Task: estimate the G0W0@ωB97X-D3(BJ)//ωB97X-D3(BJ) result for gaseous AlMe(NMe3) (name: methyl(trimethylamine)aluminium).
Answer: EB of occupied level 1 (numbered from the HOMO, degenerate levels grouped) 6.4 eV

Q: What does HSE06 give for In on Hf's site near the interface of amorphous HfO2 on amorphous In3GaZn2O8 (0.0 Å into the amorphous In3GaZn2O8 from interface 1, at a site bonded to 6 O) (remark: one site in one model; a metastable level; the glass itself may hold the carrier; involves a charge at which the stack's own anions bond to each other; this method missed its lab check)?
A: The (+1/0) charge transition level above the VBM of amorphous In₃GaZn₂O₈ is 1.60 eV, the trap level (+1/0) below EC of a-In₃GaZn₂O₈ is 0.67 eV, the (+1/0) charge transition level above the VBM of amorphous HfO₂ is 2.01 eV and the trap level (+1/0) below EC of a-HfO₂ is 3.54 eV.

Q: What does rev-vdW-DF2 give for an ordered monolayer of the aminosilane C15H33NSi (O-H* + R-SiMe2(NMe2) → O-SiMe2R* + HNMe2, R = undec-10-enyl) on 4H-SiC(0001), with one OH on each top Si atom (2.04 molecules per nm², 1 per cell) (remark: this kind of calculation missed its lab check; on the hexagonally stacked one of this polytype's two terraces; such tilts were far too large; the reference surface relaxed to a lower form)?
A: The chain tilt with respect to the substrate normal is 66 deg.

Task: estimate the HSE06 on r2SCAN geometries result for an In atom (bonded to 6 O; 3.87 Å from the defect) at interstitial H (charge -1; as H on metal; nearest metals Zn at 1.6 Å, Zn at 1.8 Å, Zn at 3.0 Å, Zn at 3.6 Å and Ga at 3.7 Å) in amorphous InGaZnO_x (In/Ga/Zn molar ratio 3/1/2) (remark: such values missed their lab check, which had only other elements; a learned potential made the glass; usually not the lowest form at this charge; includes a lasting rearrangement of the glass).
Answer: C_Q(¹¹⁵In) 184 MHz

Task: estimate the PBEsol on rescaled r2SCAN geometries result for a freestanding (101) thin film (t = 1.12 nm) of tetragonal CuAl₂ (copper dialuminide) in I4/mcm (18 atomic layers, Al termination top and bottom, bulk-truncated d12(Al–Cu) = 0.34 Å, ordered H adatoms (4.3 nm⁻²) on the top face only, 300 K, I ∥ [1-1-1]) (remark: not checked against measurements; for the clean film: partly reconstructed from the ideal cut).
Answer: fraction of the adsorbate-free film's ballistic conductance along the same lattice direction 0.912

Q: What does r2SCAN on r2SCAN+rVV10 geometries give for a free-standing (010) film of 6 cation layers cut from polar orthorhombic (Pca21) Hf0.5Zr0.5O2 (polar axis c, Hf and Zr in alternate planes, with 1 × (3 O replaced by 2 N) on each face per 27 Å² cell) (remark: not checked against measurements; the bare film is only metastable)?
A: The E_sub per 2 N replacing 3 O (bare film reference, NH₃ source, H₂O by-product, negative if favorable) is 5.026 eV.

Q: What does HISS give for the Na_In defect in zinc-blende indium(III) phosphide (N↑ − N↓ equivalent to 1 μB at q = -1 and 0 μB at q = -2)?
A: The mass-weighted displacement ΔQ between charge states -1 and -2 is 3.88 amu^½ Å and the largest shift in atomic position between the relaxed -1 and -2 charge states is 0.34 Å.

Q: What does r2SCAN+rVV10//rev-vdW-DF2 give for TiCl4 adsorbed on Al-terminated γ-TiAl(110) precovered with 3.7 CH3CH(CH2)CH3 per nm² (cell cross-section 1.37 nm^2) (remark: the same calculation in rev-vdW-DF2 missed its lab check on clean surfaces; the layer rearranges into a higher form than its reference, and a lower one may exist; may include a further rebuilding of the surface; the slab's lower magnetic state isn't used)?
A: The adsorption energy (negative values indicate binding) is -0.89 eV and the change in adsorption energy relative to the clean surface (positive = weaker binding) is 1.74 eV.

Task: estimate the HSE06 on r2SCAN geometries result for an O atom (bonded to 2 Ga and 2 Zn; 2.85 Å from the defect) at an O vacancy (charge 0; the missing O was bonded to 2 Ga and 1 Zn; nearest metals Ga at 1.5 Å, Ga at 1.6 Å, Zn at 2.4 Å, Zn at 3.1 Å and Ga at 3.2 Å) in a-Ga-Zn-O (cation ratio Ga:Zn = 2:1) (remark: such values missed their lab check; a learned potential made the glass).
Answer: NQCC C_Q for ¹⁷O -2.97 MHz

Task: estimate the PBE0-D4//rev-vdW-DF2 result for solid Hg(C12H28NP2Se2)2 (C12H28NP2Se2 has SMILES CC(C)P(=[Se])(N=P([Se-])(C(C)C)C(C)C)C(C)C) (molecular crystal, sp. gr. P-1, Z(primitive) = 2) (remark: the same calculation in rev-vdW-DF2 missed its lab check on differences between like compounds).
Answer: static energy of sublimation ΔE_sub, phonons and molecular vibrations excluded 191.6 kJ/mol, latent heat of sublimation at 298 K, estimated by subtracting 2RT from the static energy 186.7 kJ/mol and D4 term of the sublimation energy excluding zero-point and thermal effects 206.7 kJ/mol

Q: What does HSE06+D3(BJ) give for an O vacancy near the a-HfO₂/monolayer-WS₂ interface (within a-HfO₂, 5.2 Å beyond interface 1, first shell of 4 Hf) (remark: one site in one model; one charge is only metastable; this method missed its lab check)?
A: The mass-weighted displacement ΔQ between charge states +1 and 0 is 4.9 amu^½ Å.

Task: estimate the PBEsol + non-self-consistent spin-orbit coupling on rescaled r2SCAN geometries result for a freestanding (0001) thin film (t = 0.72 nm) of hexagonal TaN (tantalum mononitride) in P-6m2 (5 atomic layers thick, Ta-terminated top and bottom, top side covered with 6.7 ordered H adatoms per nm², current in the [11-20] direction at 300 K) (remark: not checked against measurements; functionals differ widely on its moments).
Answer: width-normalized ballistic conductance 4.40 G₀/nm, conductance per unit cross-section in the ballistic limit 0.474 ×10¹⁵ S/m², area-normalized ballistic conductance relative to bulk 25.0, conductivity relative to bulk at the same constant relaxation time 23.7 and fraction of the adsorbate-free film's ballistic conductance along the same lattice direction 0.539